First-principles data

crystal, case, method, remark, segregation energy from a substitutional site in bulk TiSi2 (negative if bound) [eV]
Ni substituting for Si at the (131) twin boundary in C54 TiSi2, "substituting for Si 0.5 Å from the boundary plane, one solute atom per 0.73 nm², with a the shortest axis and c the longest", DFT (r2SCAN), not checked against measurements, -1.15